Simulation summary

1. bare (-111) surface of monoclinic HfO2, F atom (in F5W; bonded to W; F-W 1.84 Å) of reacted WF6 (split into F5W (on Hf and O) and F (on Hf)), adsorbed at a surface density of 0.76 × 10¹⁴ per cm²: r²SCAN on r²SCAN+rVV10 geometries (remark: other products may be lower) ground-state QTAIM charge of F -0.57 e, Bader charge of F with the core hole (hole charge included) 0.06 e, Bader electrons gained by the adsorbate upon core-hole creation (overestimates the charge transfer) 0.35
2. amorphous InGaZnO_x (In/Ga/Zn molar ratio 2/1/2), Zn atom (bonded to 4 O; 3.20 Å from the defect) at interstitial H (charge +1; as a hydroxyl; nearest metals Zn at 2.5 Å, Zn at 2.6 Å, In at 2.8 Å, Zn at 2.9 Å and Zn at 3.0 Å): DFT-r2SCAN (remark: such values missed their lab check; a learned potential made the glass) ⁶⁷Zn quadrupole coupling constant (C_Q) 20.0 MHz, quadrupolar asymmetry 0.10
3. a single O adatom on Cu(100): RPBE (remark: not checked against measurements) adsorption energy relative to the free atom (negative = bound) -4.502 eV
4. gas-phase ion-pair dissociation e⁻ + MoOBr3 → MoOBr2⁺ + Br⁻ + e⁻: r²SCAN-D4//ωB97X-D3(BJ) (remark: not checked against measurements) thermochemical threshold at 0 K 8.41 eV
5. bare Ru(0001) slab, RuO4 adsorbed on a full inhibitor layer of methanethiol (bound by MeSH → CH3S* + ½ H2; 6.3 per nm²), 1.57 nm² periodic slab, gas held at 10 Pa: transition-state theory on rev-vdW-DF2//r²SCAN+rVV10 (remark: not checked against measurements; the adsorbed precursor is ionized, so this holds only at about one per cell; with estimated vibrations) log10(equilibrium coverage) of the molecularly adsorbed species at 250 °C, as a fraction of sites and with reactions neglected -0.3
6. β-Si3N4, In-for-Si substitution (In_Si), relaxed off-site In, interstitial–vacancy-like configuration, defect charge -3: HSE06 (partly with r²SCAN force constants) + T-matrix (remark: not checked against measurements; the defect's scattering is probably a little low; a weak resonance can come from the cell's size; this method makes the pure crystal's conductivity far too high) resonant frequency of phonon–defect scattering 2.7 THz
7. underdense amorphous InGaZnO4 of density 4.75 g/cm³, In atom (bonded to 5 O; 3.99 Å from the defect) at an O vacancy holding one H (charge +1; as H on metal; the missing O was bonded to 1 Ga and 3 Zn; nearest metals Ga at 1.7 Å, Zn at 2.0 Å, Zn at 2.3 Å, Zn at 2.6 Å and Ga at 3.8 Å): HSE06 on r²SCAN geometries (remark: such values missed their lab check, which had only other elements; a learned potential made the glass) indium-115 quadrupolar coupling C_Q 254 MHz
8. cyclo[CH(SiH3)CHCHCHCH] adsorbed on Si-terminated C54-TiSi2(111): detailed balance with unit sticking on rev-vdW-DF2 (remark: this method missed its lab check on binding energies; some starts fell apart, so it may be short-lived) log10 k_des(200 °C) in s⁻¹ 10.5, log10 k_des(300 °C) in s⁻¹ 11.6, log10 k_des(400 °C) in s⁻¹ 12.3
9. a parallel bilayer of H-MoTe2 midway between AbA BcB and AbA CaC stacking, at +2% biaxial strain, sites lettered from the bottom, anions in capitals: optB86b-vdW (remark: not checked against measurements; sensitive to the choice of valence shells) relative energy with respect to AbA BcB stacking 24.71 meV per unit cell, van der Waals gap (distance between facing atomic planes) 3.548 Å
10. low-cristobalite SiO2(101) with 4.9 single silanol groups per square nanometre, reaction O-MoCl4* + GeH4 → O-MoHCl3* + GeH3Cl (ligand swap with a co-reactant; following O-H* + MoCl5 → O-MoCl4* + HCl; the grafted Mo is bonded to one O of the surface), surface cell area 1.63 nm²: r²SCAN+rVV10 transition-state interatomic distance of the Mo–H bond made in the reaction 1.77 Å, transition-state interatomic distance of the Ge–Cl bond made in the reaction 2.54 Å, transition-state interatomic distance of the H–Ge bond broken in the reaction 1.76 Å, transition-state interatomic distance of the Mo–Cl bond broken in the reaction 2.55 Å, lower bound on the imaginary frequency of the transition state 168 cm⁻¹
11. an O vacancy near the interface of amorphous Al2O3 on amorphous In3GaZn2O8, 3.2 Å into the amorphous Al2O3 from interface 2, at a site bonded to 3 Al, Fermi level at the VBM of amorphous In3GaZn2O8, against O2 molecules: DFT-r2SCAN (remark: one site in one model; not checked against measurements) formation energy for a defect charge of +1 4.59 eV, formation energy for a defect charge of 0 6.59 eV
12. wurtzite GaN with 8.33% Gd on the cation sublattice, (0001)-oriented film at -1% biaxial strain, single Ga44Gd4N48 special quasirandom structure, monodomain: r²SCAN+rVV10 (remark: not checked against measurements) elastic modulus C11 332 GPa, elastic modulus C12 147 GPa, elastic modulus C13 114 GPa, elastic modulus C33 353 GPa, elastic modulus C44 82 GPa
13. e + IrH2F2 → H + IrHF2+ + 2e (dissociative ionization, gas phase): PBE0-D3(BJ)//ωB97X-D3(BJ) (remark: not checked against measurements) thermochemical threshold at 0 K 12.78 eV
14. amorphous InGaZnO_x (In/Ga/Zn molar ratio 1/2/1), In atom (bonded to 5 O; 3.55 Å from the defect) at an O vacancy holding two H (charge +2; as one H on metal and a hydroxyl; the missing O was bonded to 1 In, 2 Ga and 1 Zn; nearest metals Ga at 1.7 Å, Ga at 2.2 Å, In at 2.4 Å, Zn at 2.5 Å and Zn at 3.6 Å): LAK on r²SCAN geometries (remark: such values missed their lab check, which had only other elements; a learned potential made the glass) indium-115 quadrupolar coupling C_Q 230 MHz
15. single Ca atom on free-standing graphene with a V4 pore formed by removing a C atom together with its three nearest neighbours, 6 rim atoms each capped by one H: rev-vdW-DF2 on r²SCAN+rVV10 geometries (remark: not checked against measurements; leaving the opening costs more) energy barrier for passing through the monolayer from the landing site 0.50 eV
16. a-Si2N2O, one Kr atom, energetically preferred site in one glass model, centered 3.21 Å from the nearest atom of the unperturbed network, closest approach Kr–O at 3.26 Å, guest at rest: r²SCAN+rVV10 (remark: a learned potential made the glass) highest harmonic vibrational wavenumber of the guest in the rigid glass 90 cm⁻¹, rigid-host harmonic frequency ω of guest mode 2 (in descending order of frequency) 60 cm⁻¹, 3rd highest harmonic frequency from the guest-only partial Hessian 40 cm⁻¹